- initially clean buckled-dimer Si(100)-p(2×2) with 13.5 F atoms added per nm², one impact of a neutral 5 eV Cl atom, incident along the surface normal, aim point 0.1 Å from the topmost Si, trajectory 1.30 Å from one F (0.8 Å above the top) and 1.50 Å from another F (0.6 Å above the top), T = 0 K: r2SCAN molecular dynamics (remark: one trajectory, not a mean) kinetic energy of the atoms that stay (at the run's end, after 254 fs) 3.14 eV, gain in potential energy (at the run's end, after 254 fs) 1.47 eV, energy carried off by the damping that stands for the surrounding solid (at the run's end, after 254 fs) 0.45 eV
- bare W(110) surface, one impact of a neutral 50 eV Ar atom, incidence angle 55° from the surface normal, impact parameters 1.28 and 1.59 Å to two top-layer W atoms, slab at 0 K: r2SCAN molecular dynamics (remark: one trajectory, not a mean) kinetic energy of the atoms that stay (at the run's end, after 168 fs) 2.51 eV, gain in potential energy (at the run's end, after 168 fs) 2.08 eV, energy carried off by the damping that stands for the surrounding solid (at the run's end, after 168 fs) 0.25 eV
- (100)-oriented Si$_{0.5}$Ge$_{0.5}$ (2×1 surface reconstruction, termination of 1 Cl/dimer atom), one impact of a neutral 25 eV Xe atom, normal incidence, impact parameter 0.53 Å to Cl (2.0 Å above the top) and 1.22 Å to Ge (at the top), slab at 0 K: r2SCAN molecular dynamics (remark: the slab is thin for this impact; one trajectory, not a mean) kinetic energy of the atoms that stay (at the run's end, after 715 fs) 4.55 eV, gain in potential energy (at the run's end, after 715 fs) 9.58 eV, energy carried off by the damping that stands for the surrounding solid (at the run's end, after 715 fs) 9.03 eV
- bare Cu(111) surface, one impact of a neutral 35 eV Ar atom, incident along the surface normal, impact point 0.1 Å from the centre of the widest gap among the topmost atoms, path 1.36 Å from one top Cu and 1.47 Å from another top Cu, substrate at 0 K: r2SCAN molecular dynamics (remark: one trajectory, not a mean) kinetic energy of the atoms that stay (at the run's end, after 537 fs) 5.16 eV, gain in potential energy (at the run's end, after 537 fs) 7.84 eV, energy carried off by the damping that stands for the surrounding solid (at the run's end, after 537 fs) 19.70 eV
- rearranged form of amorphous Si3N4 with NH2 and NH, one impact of a neutral 25 eV He atom, incident along the normal, aimed at a point 0.1 Å from the highest Si atom, on a line that passes 0.60 Å from H 0.7 Å above the top and 0.66 Å from N at the top, slab at 0 K: r2SCAN molecular dynamics (remark: one trajectory, not a mean; a learned potential made the glass) kinetic energy of the atoms that stay (at the run's end, after 257 fs) 3.84 eV, gain in potential energy (at the run's end, after 257 fs) 4.39 eV, energy carried off by the damping that stands for the surrounding solid (at the run's end, after 257 fs) 1.97 eV
- monolayer of WS2, one impact of a neutral 15 eV Ar atom, incident along the normal, aimed at a point 0.1 Å from the highest atom, which is S, on a line that passes 0.10 Å from S at the top and 1.73 Å from W 1.6 Å below the top, slab at 0 K: r2SCAN molecular dynamics (remark: one trajectory, not a mean) kinetic energy of the atoms that stay (at the run's end, after 406 fs) 5.42 eV, gain in potential energy (at the run's end, after 406 fs) 3.90 eV, energy carried off by the damping that stands for the surrounding solid (at the run's end, after 406 fs) 1.09 eV
- hydroxylated monoclinic HfO$_{2}$($\bar{1}$11) with 2.3 terminal OH and 2.3 bridging OH per nm², after 3.1 exchanges per nm² of OH for Cl, one impact of a neutral 25 eV Ar atom, 0 K slab, normal-incidence trajectory whose line lies 0.33 Å from Hf 1.4 Å under the top and 1.66 Å from O 0.9 Å under the top: r2SCAN molecular dynamics (remark: one trajectory, not a mean) kinetic energy of the atoms that stay (at the run's end, after 262 fs) 5.80 eV, gain in potential energy (at the run's end, after 262 fs) 5.60 eV, energy carried off by the damping that stands for the surrounding solid (at the run's end, after 262 fs) 2.41 eV